First-principles data

When AlNb₃W₂ [#123] is calculated with DFT-PBEsol, the DOS within ~0.2 eV of E_F is 0.593 states/eV per atom, the Voigt–Reuss–Hill shear modulus is 85.27 GPa, the Hill-averaged Young's modulus is 224.9 GPa, the elastic stiffness constant C11 is 341.6 GPa, the elastic stiffness constant C12 is 155.4 GPa and the elastic stiffness constant C13 is 142.7 GPa. When CuY₃Zn₂ [#123] is calculated with HISS, the DOS within ~0.2 eV of E_F is 0.589 states/eV per atom. When VWIrNi [Pmmm] is calculated with HSE12, the DOS within ~0.2 eV of E_F is 0.335 states/eV per atom and the average Fermi velocity is 7.260 10⁵ m/s. We ran WC on CdZrNi2 [P4/mmm] and found that its DOS within ~0.2 eV of E_F is 0.707 states/eV per atom and its average Fermi velocity is 3.879 10⁵ m/s. We ran DFT-HSE06 on Al₄HfTa₂ [#139] (remark: doubtful: the average over energy may be far from the value at the Fermi level itself, and can even change the other way) and found that its DOS within ~0.2 eV of E_F is 0.227 states/eV per atom. When Ag₂Cu [#139] is calculated with DFT-PBEsol, the DOS within ~0.2 eV of E_F is 0.278 states/eV per atom, the average Fermi velocity is 10.58 10⁵ m/s, the free-carrier plasma energy averaged over all directions is 8.651 eV, the free-carrier plasma energy in the ab plane is 8.603 eV, the c-axis Drude plasma frequency is 8.746 eV and the mean ρ_0 × λ over crystal directions is 8.276 10⁻¹⁶ Ω m². We ran DFT-PBEsol on Nb3W5 [Im-3m] and found that its DOS within ~0.2 eV of E_F is 0.442 states/eV per atom, its Voigt–Reuss–Hill shear modulus is 113.0 GPa, its Hill-averaged Young's modulus is 297.2 GPa, its elastic stiffness constant C11 is 450.0 GPa, its elastic stiffness constant C12 is 177.0 GPa and its elastic stiffness constant C44 is 99.59 GPa. When Ag [Fm-3m] (+2% uniaxial strain along [110], other dimensions held) is calculated with TASK, the DOS within ~0.2 eV of E_F is 0.245 states/eV per atom, the average Fermi velocity is 15.64 10⁵ m/s, the free-carrier plasma energy averaged over all directions is 9.600 eV and the mean ρ_0 × λ over crystal directions is 8.570 10⁻¹⁶ Ω m². Experimentally, unstrained Ag (Fm-3m) has a plasma energy of 9.01 eV. We ran DFT-r2SCAN on CoPPd [#129] and found that its DOS within ~0.2 eV of E_F is 0.253 states/eV per atom. When CuPt₂ [#15] is calculated with optB86b-vdW, the DOS within ~0.2 eV of E_F is 1.139 states/eV per atom. We ran DFT-r2SCAN on Ti2V3C4 [C2/m] (at 12 GPa) and found that its DOS within ~0.2 eV of E_F is 0.391 states/eV per atom. We ran rSCAN on TiMoPtAl [Pmmm] and found that its DOS within ~0.2 eV of E_F is 0.815 states/eV per atom and its average Fermi velocity is 3.257 10⁵ m/s.